DFT results

We ran r2SCAN meta-GGA on VIr2Be [No. 225] and found that its D_calc is 14.75 g/cc, its cohesion energy is 6.23 eV per atom and its density of states at the Fermi level is 0.78 per eV per atom.
When Li2Cr3Ni9P7 [P-6] is calculated with DFT (PBEsol), the D_calc is 6.31 g/cc and the density of states at the Fermi level is 0.64 per eV per atom.